Computed values

| Formula | Theory | Remark | Dissociation energy at 0 K [eV] |
|---|---|---|---|
| gas-phase dissociation Ir(EtCp)(C2H4)2⁺ → Ir(C2H4)2⁺ + EtCp | ωB97M-V//ωB97X-D3(BJ) | not checked against measurements; a ground state's spin is unsure | 4.55 |
| the gas-phase dissociation AlMe(NMe2)⁺ → Al(NMe2)⁺ + CH3 | ωB97M-V//ωB97X-D3(BJ) | not checked against measurements | 3.13 |